First-principles data

| crystal | space group | system | theory | remark | result | measured |
|---|---|---|---|---|---|---|
| hexagonal strontium zinc silicide SrZnSi | P6_3/mmc, no. 194 | - | optB86b-vdW | - | average volume per atom 23.6 Å³/atom | - |
| rhombohedral Sr3Bi2O4Te2 | R-3m, no. 166 | - | HSE06+D3(BJ) | without LO-TO splitting | highest-frequency Γ mode without LO–TO splitting 427 cm-1 | - |
| SrZn2Al2 | P4/mmm | - | WC | - | N(E) within ~0.2 eV of E_F 0.316 states/eV per atom; Voigt–Reuss–Hill shear modulus 48.66 GPa; Hill Young's modulus E_H 116.4 GPa; elastic stiffness coefficient c11 130.1 GPa; elastic stiffness coefficient c12 6.95 GPa; elastic stiffness coefficient c13 47.91 GPa | - |
| rhombohedral Ba2PI | R-3m, no. 166 | - | GGA-PBEsol | - | θ_D from elastic constants 177.8 K | - |
| trigonal Pt2Se3Te | P3m1, no. 156 | at a pressure of 1 GPa | DFT-LDA | - | N(E) within ~0.2 eV of E_F 0.312 states/eV per atom | - |
| tetragonal intermetallic Mg5Co | P4/mmm, no. 123 | - | MS-B86bl | - | ΔH_f 0.10 eV atom⁻¹ | - |
| tetragonal YC2 | I4/mmm | +2% biaxial strain in the (001) plane, other dimensions held | HISS | - | computed energy gap 0.00 eV | unstrained YC2 (CaC2 type (C11a), body-centred tetragonal, I4/mmm): band gap = 0 eV (a metal, no gap) |
| FeSi-type RuSi | P213 | -2% biaxial strain in the (111) plane | PET-MAD-S 1.6 (machine-learned potential) | - | softest optical mode frequency at q = 0 (negative if unstable) 131.3 cm-1 | - |